a single Fe adatom on Nb(110); r2SCAN+rVV10 (remark: functionals disagree on its spin); nearest Nb neighbor distance in the transition-state geometry of the most favorable hop 2.47 angstrom; elevation above the unadsorbed surface's outermost atom at the activated state of the easiest hop 1.89 angstrom; Bader charge at the transition state of the lowest-barrier hop -0.29 e; unsigned Hirshfeld spin moment of the adatom in the transition state for the easiest hop 3.00 μB